{"compound": "gas-phase dissociative ionization e⁻ + GaMe2(nPr) → GaMe(nPr)⁺ + CH3 + 2 e⁻", "method": "PBE0-D3(BJ)//ωB97X-D3(BJ)", "remark": "not checked against measurements", "thermochemical threshold energy at 0 K [eV]": 8.85}
{"compound": "reaction TaO2(g) + e⁻ → TaO⁺(g) + O(g) + 2e⁻", "method": "ωB97M-V//ωB97X-D3(BJ)", "remark": "not checked against measurements", "thermochemical threshold energy at 0 K [eV]": 14.58}
{"compound": "the gas-phase dissociative electron attachment e⁻ + WH2Cl3 → WH2Cl2⁻ + Cl", "method": "B2GP-PLYP-D3(BJ)//ωB97X-D3(BJ)", "remark": "not checked against measurements; a structure keeps a stray imaginary mode", "thermochemical threshold energy at 0 K [eV]": 1.94}
{"compound": "gas-phase ion-pair formation e⁻ + RuCpMe → RuCp⁺ + CH3⁻ + e⁻", "method": "PBE0-D3(BJ)//ωB97X-D3(BJ)", "remark": "not checked against measurements", "thermochemical threshold energy at 0 K [eV]": 8.68}